First-principles data

[r2SCAN+rVV10] parallel bilayer of WSi2N4 with its upper layer shifted 5/12 of the cell's long diagonal from AbBcBbA AbBcBbA stacking, under a vertical pressure of 8 GPa, sites lettered from the bottom, anions in capitals, AbBcBbA BcCaCcB is at 1/3 (remark: not checked against measurements): energy (enthalpy) relative to AbBcBbA BcCaCcB stacking = 20.71 meV per unit cell, interlayer spacing between the facing atomic planes = 2.634 Å, electrostatic potential step (vacuum above minus below) = 239.6 mV